Computed values

According to r2SCAN with HSE06 band edges, AuNi on amorphous HfO2 (remark: a learned potential made the glass; doubtful) has a p-type barrier height of 3.26 eV.
According to r2SCAN+rVV10 with HSE06 band edges, silver(111) (Fm-3m) on a polonium dioxide (111) (Fm-3m) substrate (remark: this method failed a lab check: a barrier's change between two metals on one substrate) has a p-type barrier height of 2.56 eV.
At the r2SCAN with HSE06 band edges level, Ti3Fe/a-ZrO2 (remark: a learned potential made the glass; doubtful) shows a p-type barrier height of 4.18 eV.
At the r2SCAN with HSE06 band edges level, molybdenum/a-HfO2 (remark: a learned potential made the glass; doubtful) shows a p-type barrier height of 3.88 eV.
At the r2SCAN with HSE06 band edges level, SnTa/a-ZrO2 (remark: a learned potential made the glass; doubtful) shows a p-type barrier height of 3.60 eV.
According to r2SCAN with HSE06 band edges, BiSr on amorphous HfO2 (remark: a learned potential made the glass; doubtful) has a p-type barrier height of 4.30 eV.
At the r2SCAN with hybrid band edges level, a-Mg0.7Al0.3O0.84N0.21/4H-SiC (remark: a learned potential made the glass) shows a valence band offset (VBO, barrier for holes from the semiconductor into the insulator) of 1.78 eV.
According to r2SCAN with HSE06 band edges, manganese/a-Al2O3 (remark: a learned potential made the glass; doubtful) has a p-type barrier height of 4.13 eV.
According to r2SCAN with HSE06 band edges, Hf3Ga on amorphous HfO2 (remark: a learned potential made the glass; doubtful) has a p-type barrier height of 4.26 eV.
At the r2SCAN+rVV10 with HSE06 band edges level, monolayer Bi2Te3 on Ni(111) (remark: this method failed a lab check: a barrier's change between two contacts, against spectra) shows a p-type barrier height of 1.32 eV.
At the r2SCAN with HSE06 band edges level, Ru3Cr on amorphous ZrO2 (remark: a learned potential made the glass; doubtful) shows a p-type barrier height of 3.58 eV.
At the r2SCAN with HSE06 band edges level, Zr3Ir/a-SiO2 (remark: a learned potential made the glass; doubtful) shows a p-type barrier height of 5.69 eV.